Simulation summary

compound, system, functional, remark, result
Mo(PF3)5 adspecies on the Si termination of Mo3Si(110), -, r2SCAN+rVV10//rev-vdW-DF2, the same calculation in rev-vdW-DF2 missed its lab check; a ligand is bound by another atom than usual, "energy of formation from Mo(s), HF(g), PH3(g) and H2(g) -11.50 eV"
F on O's site in amorphous Ga2O3, "at an O site originally bonded to Ga at 1.82 Å, Ga at 1.91 Å, Ga at 1.95 Å, Fermi level at the conduction band minimum, against ½F2 and ½O2", HSE06 (relaxed in HSE06), a learned potential made the glass; not checked against measurements; one site in one model, E_f (q = +1) -0.11 eV
CCHCC adsorbed on the Al/Ir termination of IrAl(110), -, r2SCAN+rVV10//rev-vdW-DF2, the same calculation in rev-vdW-DF2 missed its lab check, formation energy ΔE_f with respect to gaseous CH4 and H2 7.09 eV
O-site F dopant in amorphous InGaZnO (In/Ga/Zn = 2/1/1), "oxygen position formerly bound to four indium atoms at 2.10, 2.17, 2.19 and 2.38 Å, Fermi level at the bottom of the conduction band, relative to half a molecule each of F2 and O2", HSE06, a learned potential made the glass; not checked against measurements; one site in one model, E_f (q = +1) -0.67 eV
H adatom on Ir(211) already carrying 3.7 O atoms/nm², simulation cell of 1.09 nm² in the surface plane, RPBE//rev-vdW-DF2, the same calculation in rev-vdW-DF2 missed its lab check on clean surfaces, formation energy relative to H2(g) -0.37 eV; adsorption energy difference from the bare surface (positive if weaker) 0.28 eV
Mo(OH) adsorbed on the Mo (321) facet, -, r2SCAN+rVV10//rev-vdW-DF2, "the same calculation in rev-vdW-DF2 missed its lab check; some starts fell apart, so it may be short-lived", "formation energy, ΔE_form, using solid Mo, H2O gas and H2 gas as references -1.21 eV"
HCOO adsorbed on the Rh (211) facet, -, optB88-vdW//rev-vdW-DF2, the same calculation in rev-vdW-DF2 missed its lab check, E_f [H2O(g)/CH4(g)/H2(g) reference] 0.56 eV
adsorbed CH3N(CH3)NH on ε-TaN(10-11) (N termination), -, RPBE//rev-vdW-DF2, the same calculation in rev-vdW-DF2 missed its lab check, E_f [CH4(g)/NH3(g)/H2(g) reference] 2.68 eV
an O vacancy near the interface of amorphous Al2O3 on amorphous InGaZn4O7, "3.7 Å into the amorphous InGaZn4O7 from interface 1, at a site bonded to 1 In + 3 Zn, Fermi level at the VBM of amorphous InGaZn4O7, against O2 molecules", HSE06, one site in one model; not checked against measurements, E_f (q = +1) 1.43 eV; E_f (q = 0) 3.04 eV
Cu(CH3N(CH3)CH2C(CH3)O)(dmap) adsorbed on Cu(111), dmap: 1-dimethylamino-2-propoxide, optB88-vdW//rev-vdW-DF2, the same calculation in rev-vdW-DF2 missed its lab check, "formation energy (reference states: Cu(s), CH4(g), H2O(g), NH3(g), H2(g)) 8.15 eV"
O-site N dopant in amorphous InGaZnO (In/Ga/Zn = 3/2/1), "O site originally coordinated by Zn (2.01 Å) and two In (2.04, 2.10 Å), E_F at the CBM, referenced to ½N2 and ½O2", HISS, "a learned potential made the glass; not checked against measurements, and a related check on crystals missed; a single hole may be bound too weakly; one site in one model", E_f (q = 0) 4.63 eV
interstitial O2 in amorphous In-Zn-O (In:Zn = 1:1), "at a site beside a void where it rests at charge 0 as a triplet O2 molecule, with O bonded to In at 2.39 Å, and O bonded to In at 2.64 Å, Fermi level at the conduction band minimum, against O2 gas", HSE06 (relaxed in HSE06), "a learned potential made the glass; not checked against measurements, and a related check on crystals missed; without dispersion; one site in one model", E_f (q = 0) 1.64 eV; E_f (q = -1) 1.00 eV; E_f (q = -2) 0.59 eV
SiCl2CH2CHCH2* on Si-terminated IrSi(011) (setting with b < a < c), -, rev-vdW-DF2, "this method missed its lab check; some starts fell apart, so it may be short-lived", "formation energy referenced to gas-phase CH4, SiH4, HCl and H2 -1.07 eV"
CHCN adsorbed on the N/Ti termination of TiN(100), -, optB88-vdW//rev-vdW-DF2, the same calculation in rev-vdW-DF2 missed its lab check, E_f [CH4(g)/NH3(g)/H2(g) reference] 3.33 eV
N on O's site in amorphous In-Ga oxide (In:Ga = 1:2), "at an O site originally bonded to Ga at 1.78 Å, In at 2.05 Å, In at 2.12 Å, Fermi level at the conduction band minimum, against ½N2 and ½O2", HSE06, "a learned potential made the glass; not checked against measurements, and a related check on crystals missed; one site in one model", E_f (q = -1) 4.28 eV
RuO(EtCp) adsorbed on Ru(0001), -, rev-vdW-DF2, this method missed its lab check, "energy of formation from Ru(s), CH4(g), H2O(g) and H2(g) 5.86 eV"
F on O's site in amorphous In-Ga-Zn oxide (In:Ga:Zn = 5:1:6), "mean over 3 sites with 3 In around the defect's anion, Fermi level at the conduction band minimum, against ½F2 and ½O2", HSE06, "a learned potential made the glass; not checked against measurements; some sites trap no further electrons; some of its traps are shallow in r2SCAN, and may ionise in a larger cell", E_f (q = -1) 0.08 eV
Ru(tmm)(CO) adsorbed on Ru/Si-terminated CsCl-type RuSi(110), tmm: trimethylenemethane, RPBE//rev-vdW-DF2, the same calculation in rev-vdW-DF2 missed its lab check, "energy of formation from Ru(s), CH4(g), H2O(g) and H2(g) 6.86 eV"
O at an interstitial site in amorphous In-Ga-Zn oxide (In:Ga:Zn = 10:1:1 at. ratio), "at a site where it rests at charge 0 as a peroxide ion, with O bonded to Ga at 1.86 Å, In at 2.40 Å, and O bonded to Zn at 2.19 Å, In at 2.20 Å, In at 2.22 Å, Fermi level at the conduction band minimum, against ½O2", r2SCAN, "a learned potential made the glass; not checked against measurements, and a related check on crystals missed; a single hole may be bound too weakly; one site in one model", E_f (q = -1) -0.18 eV
CH3C(CH2)NCCHN adsorbed on Co/Si-terminated CoSi(100), -, optB88-vdW//rev-vdW-DF2, the same calculation in rev-vdW-DF2 missed its lab check, E_f [CH4(g)/NH3(g)/H2(g) reference] 5.62 eV
self-trapped holes (a peroxide at charge +2) in amorphous In-Ga-Zn oxide (In:Ga:Zn = 1:3:2), "on atoms within a few Å of an O site at the top of the valence band, originally bonded to Ga at 1.82 Å, Zn at 1.91 Å, Zn at 2.07 Å, Fermi level at the conduction band minimum, against the perfect film", DD-PBE0, "a learned potential made the glass; not checked against measurements, and a related check on crystals missed; one site in one model", E_f (q = +2) 5.20 eV
Al(C2H5)F adsorbed on Al/Ni-terminated NiAl(110), -, optB88-vdW//rev-vdW-DF2, the same calculation in rev-vdW-DF2 missed its lab check, "energy of formation from Al(s), CH4(g), HF(g) and H2(g) -1.60 eV"
interstitial C near the interface of SiO2 on the polar faces of 4H-SiC, "0.5 Å into the 4H-SiC from interface 1, the Si face, (0001), of 4H-SiC against SiO2, bonded to 2 C + 1 Si at charge +2, bonded to 1 C + 3 Si at charge -2, Fermi level at the VBM of 4H-SiC, against graphite", HSE06, one site in one model; a lower state of another sort isn't counted; not checked against measurements, E_f (q = -1) 7.56 eV
SiHI2 adsorbed on Si-terminated C54-TiSi2(111), -, r2SCAN+rVV10//rev-vdW-DF2, the same calculation in rev-vdW-DF2 missed its lab check, E_f [HI(g)/SiH4(g)/H2(g) reference] -2.45 eV